La2OS2 (space group P4/nmm) by vdW-DF-C09 (remark: doubtful: the cell is unstable against strain in DFT) => C11 137.5 GPa, C12 53.93 GPa, C13 45.30 GPa, C33 91.94 GPa, C44 -8.06 GPa
SnCdSeTe (space group No. 160) by TASK => electronic DOS in a window of about ±0.2 eV centered on the Fermi energy 0.043 states/eV per atom
Lu2O2Cl5 (space group No. 65) by HSE06 (remark: doubtful: it includes the strain energy of another functional's geometry) => heat of formation -1.39 eV/atom
Ag2In2Te3Se (space group No. 7) by HSE06 => calculated E_g^dir 1.120 eV
BaV3O8 (space group No. 12) by LDA => electronic DOS in a window of about ±0.4 eV centered on the Fermi energy 0.324 states/eV per atom, degree of spin polarisation around E_F 76.46 %, highest spin magnetic moment among all atomic sites 0.797 Bohr magnetons
Ba4Sn3O10 (space group No. 139) by SevenNet-0 (machine-learned potential) => C44 52.74 GPa, Poisson's ratio (Hill) 0.269, v_L (polycrystal) 5.425 km/s, S-wave velocity of the polycrystalline material 3.049 km/s, Debye temperature from elastic constants 403.5 K
Ta6GaSi (space group P-6m2) by PBEsol => mean atomic volume 16.8 Å³/atom
UPd4Al (space group No. 216) by HISS => mean atomic volume 17.4 Å³/atom
GeSiO4 (space group No. 5) by MACE-MPA-0 (machine-learned potential) => mean atomic volume 16.5 Å³/atom
Ca3PbSe4 (space group I4/mmm) by r2SCAN => directional harmonic mean hole mass ⟨1/m_h*⟩⁻¹ 0.200 m_0, energy relative to the P4/mmm ordering -0.065 meV atom⁻¹
KPbBr3 (space group No. 167) by PBEsol => mean atomic volume 37.1 Å³/atom
Ag3CuS2 (space group No. 88), +0.8% biaxial strain in the (001) plane by DD-r2SCANH (remark: doubtful) => optical constant k at λ = 589 nm 0.137